Task: estimate the r²SCAN, from the optical spectrum result for Pd3Ag5 [Cmmm].
Answer: intraband plasma energy ħω_p 6.67 eV

Task: estimate the Boltzmann equation in the hybrid HSE06, with Al's mass set to 69.7 result for In2AlP3 [I-4m2] (temperature: 300, mass of: Al, mass: 69.7).
Answer: average lattice thermal conductivity at room temperature from the Boltzmann transport equation (HSE06, mass of one element changed) 46.57 W/(m·K), phonon thermal conductivity κph in the best heat-conducting direction at room temperature from HSE06 Boltzmann transport, with the mass of one atomic species altered 52.38 W/(m·K), lowest directional κL at room temperature from the HSE06 phonon Boltzmann transport equation with one element's mass modified 34.96 W/(m·K), HSE06 BTE anisotropy factor of κ_lat (max/min over directions) at room temperature with the mass of one atomic species changed 1.50, average κL without isotope scattering at room temperature (HSE06 BTE, one element's mass modified) 46.92 W/(m·K) and mean frequency-normalised phonon broadening at room temperature from HSE06 Boltzmann transport with one element's atomic mass artificially changed 0.27 %

Task: estimate the DFT (PBEsol) result for Hf6ON [R-3] (temperature: 300, grain: 20).
Answer: four-phonon scattering fraction for heat-carrying phonons at room temperature (BTE, PBEsol) 6.5 % and phonon mean free path at 50% cumulative lattice thermal conductivity at room temperature (BTE, PBEsol) 40.2 nm

Task: estimate the r²SCAN+rVV10 result for ordered Mg2Ge0.5Si0.5 [R-3m].
Answer: lattice thermal conductivity κa at room temperature from r2SCAN BTE calculations 7.39 W/(m·K), BTE-calculated b-direction phonon thermal conductivity κph at room temperature in r2SCAN 7.39 W/(m·K), c-axis lattice thermal conductivity at room temperature from the Boltzmann transport equation with r2SCAN 6.61 W/(m·K), Λ50 at room temperature (phonon BTE, r2SCAN) 25.6 nm, average lattice thermal conductivity κL at room temperature without isotope scattering (Boltzmann transport equation, r2SCAN) 7.48 W/(m·K) and 4ph scattering rate Γ_4ph normalised by the total rate for heat-carrying modes at room temperature (BTE with r2SCAN force constants) 5.4 %

Task: estimate the linear response in r²SCAN result for Ta2NbC3 [Immm].
Answer: EPC constant λ calculated with r2SCAN 0.89

Q: What does r2SCAN meta-GGA give for Cu3PSe2S2 [C2] (temperature: 300)?
A: The c-axis lattice thermal conductivity at room temperature from the Boltzmann transport equation with r2SCAN is 3.07 W/(m·K).

Q: What does r2SCAN meta-GGA give for Mn2Ni [I4/mmm]?
A: The ρ is 7.13 g/cc, the signed distance to the hull of all other phases (positive above) is 4 meV/atom, the cohesive energy of the solid is 3.90 eV atom⁻¹ and the N(EF) is 0.72 per eV per atom.

Task: estimate the r2SCAN meta-GGA result for scheelite-type neodymium arsenate (remark: 4f moments left out).
Answer: magnetic moment per atom 0.00 Bohr magnetons per atom